Computed values

r2SCAN run on ordered HfSn0.5Si0.25Ge0.25O4 (P-4m2), ε_[110] = +0.8%, uniaxial finished: elastic strain energy = 0.251 meV per atom, uniaxial stress σ (positive in tension) = 0.932 GPa
PBE run on CaCu2O2 (I4_1/amd), ε_[110] = -0.8%, uniaxial finished: elastic strain energy = 0.367 meV per atom
PBE run on NbO2 (C2/m), (001) biaxial strain, ε = +0.75% finished: elastic strain energy = 1.566 meV per atom, average of the two in-plane principal stresses (tension taken as positive) = 2.727 GPa
MACE-MPA-0 (machine-learned potential) run on ordered Sn0.5Si0.5O2 (P2_1), ε_[001] = -1.5%, uniaxial finished: elastic strain energy = 0.498 meV per atom, uniaxial stress σ (positive in tension) = -0.552 GPa
PBEsol run on SnGeSi4 (Imm2), (001) biaxial strain, ε = -2.25% finished: elastic strain energy = 10.36 meV per atom, average of the two in-plane principal stresses (tension taken as positive) = -3.322 GPa
PET-OMat-S (machine-learned potential) run on Cs3Cu8Se6 (C2/m), (001) biaxial strain, ε = +1% finished: elastic strain energy = 1.006 meV per atom, average of the two in-plane principal stresses (tension taken as positive) = 0.692 GPa
rev-vdW-DF2 run on ordered Sn0.5Ge0.5S, 2D sheet, uniaxial strain of +1.5% in the sheet plane, transverse to the shortest primitive vector finished: elastic strain energy = 0.189 meV per atom, uniaxial membrane stress (negative in compression) = 0.300 N/m
PBEsol run on HgZnS2 (P3m1), +2% biaxial strain in the (11-20) plane finished: elastic strain energy = 5.699 meV per atom, average of the two in-plane principal stresses (tension taken as positive) = 2.138 GPa